DFT results

Within HSE06, a Sr dopant on a Hf site in monoclinic hafnium oxide (net spin 2 μB at charge +2 and 1 μB at charge +1, in a metastable form at charge +2) (remark: the host itself traps this carrier about as well) is found to have a charge-state transition level (+2/+1) referenced to the VBM of 0.26 eV and a charge-state transition level (+2/+1) under the CBM of 5.46 eV.